Simulation summary

## Mo4W2TaTi2 (100) [C2/m], 12.7 Å film
r2SCAN+rVV10+SOC results
near-Fermi-level density of states (DOS, window half-width ≈ 0.2 eV): 0.843 states/eV per atom